Simulation summary

| formula | space group | system | theory | formation energy of a surface S vacancy [eV] |
|---|---|---|---|---|
| 1T-HfS2 | - | element: S | r2SCAN+rVV10 | 4.37 |
| lutetium hafnium sulfide (Lu2HfS5) | P-1 | element: S | r2SCAN+D4 | 4.47 |